CaSr2BaO4 (space group P4/mmm) / SevenNet-0 (machine-learned potential) (remark: doubtful: the cell and its end members may not have kept one structure) / energy of mixing from Sr3CaO4 and Ba3CaO4 in the Pm-3m structure 40.10 meV/atom
CaSrBa2O4 (space group P4/mmm) / LDA (VWN) (remark: doubtful: it includes the strain energy of another functional's geometry) / energy of mixing from Sr3CaO4 and Ba3CaO4 in the Pm-3m structure 33.30 meV/atom